compound & symmetry & case & theory & remark & result \\
\hline
sapphire (alumina) & - & $\mathrm{As_{Al}}$, net charge +2 per defect, number density 1 x 10^20/cm^3, scattering by free charge carriers excluded & PBEsol (partly with r2SCAN force constants) + T-matrix and Boltzmann transport & the same calculation in r2SCAN missed its lab check on dopants that give free carriers; the defect's scattering is probably a little low & κ$_{lat}$ perpendicular to c at 300 K 30.3 W/m·K; lattice contribution to the thermal conductivity in the c direction at 300 K 30.6 W/m·K \\
4H-SiC & P63mc & interstitial Fe, 4H polytype, charge +2, no free-carrier scattering, 1e20 defects/cm³, averaged over directions & HSE06 (partly with r2SCAN force constants) + T-matrix and Boltzmann transport & the same calculation in r2SCAN missed its lab check on dopants that give free carriers; the defect's scattering is probably a little low & k$_{L}$ (T = 300 K, boundary scattering length 20 nm) 24.9 W/m·K; k$_{L}$ (T = 300 K, boundary scattering length 100 nm) 54.8 W/m·K; k$_{L}$ (T = 300 K, boundary scattering length 1000 nm) 111 W/m·K \\